Crystal, Symmetry, System, Functional, Remark, Formation energy E_f [eV]
hexagonal ScOsGe, "P-62m, hexagonal", "neutral hydrogen in an interstitial position (H_i), 27-atom supercell, referenced to the pure elements", r2SCAN, -, 0.26
La9Co2Sn3, P-3m1, "neutral Co vacancy, 28-atom cell, from the pure elements", SevenNet-0 (machine-learned potential), -, 0.30
triclinic Ge5S2SeTe2, "P1, triclinic", "neutral germanium-on-selenium antisite (GeSe), 50-atom supercell, referenced to the pure elements", MS1, doubtful: it includes the strain energy of another functional's geometry, 1.26
trigonal GaAlPSb, "P3m1, trigonal", "neutral phosphorus vacancy (VP) (site 2 of 3), 48-atom supercell, referenced to the pure elements", MS-PBEl, doubtful: it includes the strain energy of another functional's geometry, 2.44
rhombohedral HfZrCS, "R3m, rhombohedral", "neutral interstitial sulfur (S_i), 28-atom supercell, referenced to the pure elements", r2SCAN, -, 5.82
tetragonal La2Mn3RhP4, "P-4m2, tetragonal", "neutral rhodium-on-manganese antisite (RhMn) (site 3 of 3), 30-atom supercell, referenced to the pure elements", PBEsol, "doubtful: the cells may be in different spin or electronic states, so their differences needn't come from the stated change", -0.45
orthorhombic Mg5Zn2In, "Fmmm, orthorhombic", "neutral oxygen in an interstitial position (O_i), 32-atom supercell, referenced to the pure elements", r2SCAN, -, -4.44
rhombohedral Mn2Ni3Ge, "R-3m, rhombohedral", "neutral germanium vacancy (VGe), 24-atom supercell, referenced to the pure elements", HSE06, doubtful: it includes the strain energy of another functional's geometry, 2.19
trigonal Au4In3Sn2Sb, "P3m1, trigonal", "neutral tin vacancy (VSn) (4-fold site), 30-atom supercell, referenced to the pure elements", PBEsol, -, 0.96
rhombohedral InGa4PSb4, "R3m, rhombohedral", "neutral indium-on-antimony antisite (InSb) (site 2 of 4), 30-atom supercell, referenced to the pure elements", PET-MAD-S 1.6 (machine-learned potential), -, 1.55
orthorhombic Fr2TlTaO4, "Imm2, orthorhombic", "neutral oxygen vacancy (VO) (5-fold site), 32-atom supercell, referenced to the pure elements", r2SCAN+D3(BJ), -, 5.53
tetragonal lithium aluminium oxide (LiAlO2), "I4_1/amd, tetragonal", "neutral oxygen vacancy (VO), 40-atom supercell, referenced to the pure elements", PBEsol, -, 6.89